DFT results

Compound  Symmetry  Case  Theory  Mean distance to the nearest neighbour [Å]  Distance between the film's outermost nuclei [Å]  Shortest distance between two atoms [Å]
(100)-oriented O$_{4}$VW surface  Cmmm, #65  10.0 Å thick  DFT-PBE  1.905  9.153  1.774
Mn2BiAs  P-6m2  (11-20) surface, 7.6 Å film  DFT-PBEsol  2.508  6.409  2.427
(110)-oriented HgTe surface  F-43m, #216  9.4 Å thick  DFT-PBE  2.805  7.596  2.802
RuNi  R-3m  (11-20) surface, 7.9 Å film  DFT-PBE  2.492  6.252  2.473